Simulation summary

## amorphous InGaZnO4 (cooled at 270 K/ps), In atom (with a share of the trapped electrons; neighbours O at 2.09, 2.23, 2.31 and 2.59 Å; nearest metal Zn at 2.50 Å; 4.33 Å from the defect) at interstitial H (charge -1; as a hydroxyl; nearest metals Ga at 2.5 Å, Zn at 2.6 Å, Ga at 2.6 Å, In at 2.8 Å and Ga at 3.0 Å)
HSE06 on r2SCAN geometries results
remark: such values missed their lab check, which had only other elements; a learned potential made the glass; metals trap two of the electrons, and in HSE06 such forms are almost never as stable as charge +1; includes a lasting rearrangement of the glass
quadrupole coupling C_Q of ¹¹⁵In: -496 MHz
field-gradient asymmetry η: 0.18

## non-crystalline In–Ga–Zn oxide with [In]:[Ga]:[Zn] = 5:1:3, In atom (with a share of the trapped electrons; neighbours O at 2.08, 2.22, 2.28 and 2.59 Å; nearest metal In at 2.84 Å; 2.0 Å from the defect) at an O vacancy (charge 0; the missing O was bonded to 3 In and 1 Ga; nearest metals In at 2.0 Å, In at 2.1 Å, In at 2.3 Å, Ga at 2.6 Å and In at 3.5 Å)
r²SCAN results
remark: such values missed their lab check, which had only other elements; a learned potential made the glass; it may ionize in a larger cell
quadrupole coupling C_Q of ¹¹⁵In: -373 MHz
field-gradient asymmetry η: 0.60

## non-crystalline In–Ga–Zn oxide with [In]:[Ga]:[Zn] = 3:2:1, In atom (bonded to 6 O; 3.49 Å from the defect) at an O vacancy (charge +2; the missing O was bonded to 2 In and 2 Ga; nearest metals In at 2.2 Å, Ga at 2.2 Å, Ga at 2.3 Å, In at 2.4 Å and In at 3.0 Å)
HSE06 on r2SCAN geometries results
remark: such values missed their lab check, which had only other elements; a learned potential made the glass; includes a lasting rearrangement of the glass
quadrupole coupling C_Q of ¹¹⁵In: -188 MHz

## non-crystalline In–Ga–Zn oxide with [In]:[Ga]:[Zn] = 4:1:1, In atom (bonded to 5 O and 1 H; to 5 O without the defect; 1.99 Å from the defect) at an O vacancy holding one H (charge -1; as H on metal; the missing O was bonded to 2 In and 1 Ga; nearest metals In at 1.7 Å, In at 1.8 Å, In at 2.1 Å, In at 3.0 Å and In at 3.6 Å)
LAK on r2SCAN geometries results
remark: such values missed their lab check, which had only other elements; a learned potential made the glass; it may ionize in a larger cell; metals trap two of the electrons, and in HSE06 such forms are almost never as stable as charge +1
quadrupole coupling C_Q of ¹¹⁵In: -138 MHz